First-principles data

monoclinic Sn2TiS6 (C2/m, #12), in the Sn2TiSe6 lattice / r2SCAN+rVV10 / lowest optical phonon at the zone centre (negative if imaginary): -129.6 cm⁻¹
tetragonal AgGa3As2Se2 (P-4m2, #115), biaxially strained by +2.4% in the (110) plane, cell otherwise fixed / DFT-r2SCAN / lowest optical phonon at the zone centre (negative if imaginary): 32.49 cm⁻¹
Hf2PbC MAX phase, +1.5% biaxial strain parallel to (0001) / PET-MAD-S 1.6 (machine-learned potential) / lowest optical phonon at the zone centre (negative if imaginary): 43.80 cm⁻¹
cubic Nb3CrC4 (Pm-3m, #221), -2% biaxial strain parallel to (001) / DFT-HSE06 / lowest optical phonon at the zone centre (negative if imaginary): 200.8 cm⁻¹